Calculated properties

[G₀W₀@r²SCAN (with r²SCAN's spin-orbit coupling added)] tetragonal MgZnS2 [I-42d, No. 122]: calculated least direct gap by G0W0 with spin-orbit coupling = 4.53 eV, calculated excess of the least direct gap over the band gap by G0W0 with spin-orbit coupling = 0.00 eV
[G₀W₀@r²SCAN (with r²SCAN's spin-orbit coupling added)] orthorhombic CsF3 [Pnnm, No. 58]: calculated least direct gap by G0W0 with spin-orbit coupling = 7.11 eV, calculated excess of the least direct gap over the band gap by G0W0 with spin-orbit coupling = 0.20 eV
[G₀W₀@r²SCAN (with r²SCAN's spin-orbit coupling added)] hexagonal BaBeSiO4 [P6_3, No. 173]: calculated least direct gap by G0W0 with spin-orbit coupling = 7.69 eV, calculated excess of the least direct gap over the band gap by G0W0 with spin-orbit coupling = 0.12 eV
[G₀W₀@r²SCAN (with r²SCAN's spin-orbit coupling added)] monoclinic CaBiO2I [P2_1/m, No. 11]: calculated least direct gap by G0W0 with spin-orbit coupling = 4.67 eV, calculated excess of the least direct gap over the band gap by G0W0 with spin-orbit coupling = 0.43 eV
[G₀W₀@r²SCAN (with r²SCAN's spin-orbit coupling added)] tetragonal BaGa2Te4 [I-4, No. 82]: calculated least direct gap by G0W0 with spin-orbit coupling = 2.49 eV, calculated excess of the least direct gap over the band gap by G0W0 with spin-orbit coupling = 0.06 eV
[G₀W₀@r²SCAN (with r²SCAN's spin-orbit coupling added)] monoclinic LuOCl [C2/m, No. 12]: calculated least direct gap by G0W0 with spin-orbit coupling = 6.71 eV, calculated excess of the least direct gap over the band gap by G0W0 with spin-orbit coupling = 0.02 eV
[G₀W₀@r²SCAN (with r²SCAN's spin-orbit coupling added)] rhombohedral CsGeI3 [R3m, No. 160]: calculated least direct gap by G0W0 with spin-orbit coupling = 1.33 eV, calculated excess of the least direct gap over the band gap by G0W0 with spin-orbit coupling = 0.00 eV
[G₀W₀@r²SCAN (with r²SCAN's spin-orbit coupling added)] monoclinic NaLuO2 [C2/c, No. 15]: calculated least direct gap by G0W0 with spin-orbit coupling = 6.27 eV, calculated excess of the least direct gap over the band gap by G0W0 with spin-orbit coupling = 0.00 eV
[G₀W₀@r²SCAN (with r²SCAN's spin-orbit coupling added)] rhombohedral RbBiF6 [R-3, No. 148]: calculated least direct gap by G0W0 with spin-orbit coupling = 7.57 eV, calculated excess of the least direct gap over the band gap by G0W0 with spin-orbit coupling = 0.15 eV
[G₀W₀@r²SCAN (with r²SCAN's spin-orbit coupling added)] hexagonal Sr2HgF6 [P-62m, No. 189]: calculated least direct gap by G0W0 with spin-orbit coupling = 6.54 eV, calculated excess of the least direct gap over the band gap by G0W0 with spin-orbit coupling = 0.23 eV
[G₀W₀@r²SCAN (with r²SCAN's spin-orbit coupling added)] tetragonal Cs2Ca2BrCl5 [I422, No. 97]: calculated least direct gap by G0W0 with spin-orbit coupling = 8.00 eV, calculated excess of the least direct gap over the band gap by G0W0 with spin-orbit coupling = 0.00 eV
[G₀W₀@r²SCAN (with r²SCAN's spin-orbit coupling added)] hexagonal PbF2 [P-62m, No. 189]: calculated least direct gap by G0W0 with spin-orbit coupling = 5.23 eV, calculated excess of the least direct gap over the band gap by G0W0 with spin-orbit coupling = 0.06 eV
[G₀W₀@r²SCAN (with r²SCAN's spin-orbit coupling added)] monoclinic NaSbSe2 [C2/c, No. 15]: calculated least direct gap by G0W0 with spin-orbit coupling = 1.43 eV, calculated excess of the least direct gap over the band gap by G0W0 with spin-orbit coupling = 0.00 eV
[G₀W₀@r²SCAN] orthorhombic MgAlF5·2H2O [Imma, No. 74]: calculated least direct gap by G0W0 with spin-orbit coupling = 11.31 eV, calculated excess of the least direct gap over the band gap by G0W0 with spin-orbit coupling = 0.14 eV
[G₀W₀@r²SCAN (with r²SCAN's spin-orbit coupling added)] tetragonal RbTl4F5 [I4/m, No. 87]: calculated least direct gap by G0W0 with spin-orbit coupling = 4.60 eV, calculated excess of the least direct gap over the band gap by G0W0 with spin-orbit coupling = 0.00 eV
[G₀W₀@r²SCAN (with r²SCAN's spin-orbit coupling added)] monoclinic SrSO4·2H2O [C2/c, No. 15]: calculated least direct gap by G0W0 with spin-orbit coupling = 9.44 eV, calculated excess of the least direct gap over the band gap by G0W0 with spin-orbit coupling = 0.00 eV